Task: estimate the DFT-PBEsol result for α-cadmium diphosphide.
Answer: formation energy from the elements -0.11 eV per atom

Task: estimate the WC result for MnTiSb [P4/nmm] (remark: doubtful: it includes the strain energy of another functional's geometry).
Answer: formation energy from the elements -0.35 eV per atom

Q: What does BEEF-vdW give for Mo4V3 [I4/mmm] (remark: doubtful: it includes the strain energy of another functional's geometry)?
A: The formation energy from the elements is -0.12 eV per atom.

Q: What does MACE-MPA-0 (machine-learned potential) give for AgAu4Ni [P4/mmm]?
A: The formation energy from the elements is 0.01 eV per atom.